Simulation summary

Crystal  System  Theory  Remark  d_min(H_molecule–Ru_surface) [Å]  Maximum H–H bond elongation in the adsorbed molecule relative to the free molecule [%]  net charge of the adsorbed molecule by Bader charge analysis [e]
bare Ru(0001) surface  H2 adsorbed on a full inhibitor layer of butanal (bound by butanal → C4H7O* + ½ H2; 3.8 per nm²), 1.57 nm² cell  r²SCAN+rVV10  includes a rearrangement of the surface; the adsorbed molecule has a nearly broken bond  1.71  22  -0.04